{"compound": "Ti2N", "space_group": "P42/mnm", "system": "iodine interstitial (I_i), most stable site, I next to 8 Ti and 3 N, host Ti/N displaced off the lattice sites, I taken from HI with release of H2", "method": "PBEsol on rescaled r2SCAN geometries", "remark": "not checked against measurements; the lowest interstitial has a host atom off its site, which may take a high barrier to reach; in the undisturbed crystal it would dissolve less, bind to vacancies more strongly and perhaps move faster; the small cell strains the interstitial, raising its energy", "E_sol (no ZPE) [eV]": 6.35, "ZPE-corrected solution energy (ZPE from r2SCAN) [eV]": 6.38}
{"compound": "W2N", "space_group": "I41/amd", "system": "manganese replacing tungsten (Mn_W)", "method": "DFT-r2SCAN", "remark": "not checked against measurements; the host's order may not be its lowest; the ideal crystal is unstable in this method", "heat of solution of manganese (references: bulk Mn and bulk W) [eV]": -0.67}
{"compound": "interstitial Ir in amorphous Zn2SiO4", "system": "charge state 0, averaged over the lowest-energy site in each cell", "method": "DD-PBE0 on r2SCAN geometries", "remark": "not checked against measurements; a learned potential made the glass; charge or spin leaves the guest in some cells; an electronic state is unsure", "E_sol (ref. free Ir atom) [eV]": -2.90}
{"compound": "an extra Na atom in amorphous Hf41Si11N48", "system": "relaxed from the largest voids, mean over sites", "method": "DFT-r2SCAN", "remark": "not checked against measurements; a learned potential made the glass", "E_sol vs. bulk Na [eV]": 0.47}
{"compound": "W", "space_group": "Pm-3n", "system": "bromine interstitial (Br_i), lowest-energy site, Br coordinated by 5 W, relative to gas-phase Br2", "method": "RPBE on rescaled r2SCAN geometries", "remark": "not checked against measurements", "E_sol (no ZPE) [eV]": 9.07, "ZPE-corrected solution energy (ZPE from r2SCAN) [eV]": 9.12}
{"compound": "Ru2Al3", "space_group": "I4/mmm", "system": "chromium replacing ruthenium (Cr_Ru), element-rich limits at μ_i = μ_i(pure element) or where a vacancy formation energy reaches zero, other compounds neglected", "method": "DFT-r2SCAN", "remark": "not checked against measurements", "solution energy of Cr under Ru-rich conditions, relative to bulk Cr [eV]": 1.30, "solution energy of Cr under Al-rich conditions, relative to bulk Cr [eV]": -0.61}
{"compound": "HfN", "space_group": "Fm-3m", "system": "cadmium replacing nitrogen (Cd_N), element-rich limits at μ_i = μ_i(pure element) or where a vacancy formation energy reaches zero, other compounds neglected", "method": "RPBE on r2SCAN geometries", "remark": "not checked against measurements", "solution energy of Cd under Hf-rich conditions, relative to bulk Cd [eV]": 7.04, "solution energy of Cd under N-rich conditions, relative to bulk Cd [eV]": 7.81}
{"compound": "Ti2AlC", "space_group": "P63/mmc", "system": "Cd on Ti's site", "method": "PBEsol on r2SCAN geometries", "remark": "not checked against measurements", "heat of solution of cadmium (references: bulk Cd and bulk Ti) [eV]": 3.62}